HSE06 on r2SCAN geometries run on underdense amorphous InGaZnO4 of density 5.53 g/cm³, O atom (bonded to 2 In and 1 Ga; 3.53 Å from the defect) at interstitial H (charge +1; as a hydroxyl; nearest metals In at 2.6 Å, Zn at 2.7 Å, In at 2.8 Å, Ga at 3.0 Å and In at 3.1 Å) (remark: such values missed their lab check; a learned potential made the glass) finished: ¹⁷O NMR quadrupolar coupling parameter C_Q = 5.90 MHz